DFT results

1. Zr4CuGe [P4/mcc, #124]: r²SCAN 4d orbital population per Zr atom (occupied states) 3.1, mean energy of the filled zirconium 4d states measured from the Fermi level -1.37 eV, 3d orbital population per Cu atom (occupied states) 9.6, mean energy of the filled copper 3d states measured from the Fermi level -3.48 eV, 4s orbital population per Ge atom (occupied states) 1.3, mean energy of the filled germanium 4s states measured from the Fermi level -8.84 eV
2. Sc3P2Te [P63/mmc, #194]: r²SCAN 5p orbital population per Te atom (occupied states) 4.6, mean energy of the filled tellurium 5p states measured from the Fermi level -3.79 eV
3. CrTeSe [P21/m, #11]: r2SCAN+rVV10 3d orbital population per Cr atom (occupied states) 4.9, mean energy of the filled chromium 3d states measured from the Fermi level -2.07 eV, 5s orbital population per Te atom (occupied states) 1.8, mean energy of the filled tellurium 5s states measured from the Fermi level -10.98 eV, 5p orbital population per Te atom (occupied states) 4.2, mean energy of the filled tellurium 5p states measured from the Fermi level -2.58 eV
4. RbMgSbSe3 [P21/m, #11]: r2SCAN+rVV10 4p orbital population per Rb atom (occupied states) 6.0, barycentre of the filled part of the Rb 4p band referenced to the valence band edge Ev -10.69 eV, 5s orbital population per Sb atom (occupied states) 1.9, barycentre of the filled part of the Sb 5s band referenced to the valence band edge Ev -7.89 eV, 5p orbital population per Sb atom (occupied states) 2.4, 4p orbital population per Se atom (occupied states) 4.9
5. Rb3Ce2InSe6 [C2/m, #12]: r2SCAN+rVV10 4p orbital population per Rb atom (occupied states) 6.0, barycentre of the filled part of the Rb 4p band referenced to the valence band edge Ev -11.81 eV, 5d orbital population per Ce atom (occupied states) 1.7, 4f orbital population per Ce atom (occupied states) 1.2, barycentre of the filled part of the Ce 4f band referenced to the valence band edge Ev -0.26 eV, 5s orbital population per In atom (occupied states) 1.0
6. D03 LaMg3: r²SCAN 5d orbital population per La atom (occupied states) 3.6, mean energy of the filled lanthanum 5d states measured from the Fermi level -1.45 eV, 4f orbital population per La atom (occupied states) 0.1, mean energy of the filled lanthanum 4f states measured from the Fermi level -0.68 eV
7. CsLa(SeO3)2 [C2/c, #15]: r²SCAN 5p orbital population per Cs atom (occupied states) 6.0, barycentre of the filled part of the Cs 5p band referenced to the valence band edge Ev -6.23 eV, 5d orbital population per La atom (occupied states) 1.1, barycentre of the filled part of the La 5d band referenced to the valence band edge Ev -3.04 eV, 4f orbital population per La atom (occupied states) 0.2, barycentre of the filled part of the La 4f band referenced to the valence band edge Ev -1.92 eV
8. LiSrBiCl6 [P-31c, #163]: r2SCAN+rVV10 6s orbital population per Bi atom (occupied states) 2.0, barycentre of the filled part of the Bi 6s band referenced to the valence band edge Ev -8.66 eV, 6p orbital population per Bi atom (occupied states) 1.8, 3p orbital population per Cl atom (occupied states) 5.6, barycentre of the filled part of the Cl 3p band referenced to the valence band edge Ev -1.46 eV
9. Cs2KCeF6 [Fm-3m]: r2SCAN+U 5p orbital population per Cs atom (occupied states) 5.9, barycentre of the filled part of the Cs 5p band referenced to the valence band edge Ev -9.78 eV, 3p orbital population per K atom (occupied states) 6.0, barycentre of the filled part of the K 3p band referenced to the valence band edge Ev -13.53 eV, 5d orbital population per Ce atom (occupied states) 1.0, barycentre of the filled part of the Ce 5d band referenced to the valence band edge Ev -6.03 eV
10. TaV3Te8 [R-3m, #166]: r2SCAN+rVV10 5p orbital population per Te atom (occupied states) 4.3, mean energy of the filled tellurium 5p states measured from the Fermi level -2.80 eV
11. ScCo4Ge2 [P42/mnm]: r²SCAN 3d orbital population per Sc atom (occupied states) 2.0, mean energy of the filled scandium 3d states measured from the Fermi level -2.23 eV, 3d orbital population per Co atom (occupied states) 7.8, mean energy of the filled cobalt 3d states measured from the Fermi level -2.59 eV, 4s orbital population per Ge atom (occupied states) 1.4, mean energy of the filled germanium 4s states measured from the Fermi level -9.71 eV
12. RbKSi2O5 [P21/c, #14]: r²SCAN 4p orbital population per Rb atom (occupied states) 6.0, barycentre of the filled part of the Rb 4p band referenced to the valence band edge Ev -9.05 eV, 3p orbital population per K atom (occupied states) 6.0, barycentre of the filled part of the K 3p band referenced to the valence band edge Ev -10.82 eV, 3p orbital population per Si atom (occupied states) 0.9, barycentre of the filled part of the Si 3p band referenced to the valence band edge Ev -4.36 eV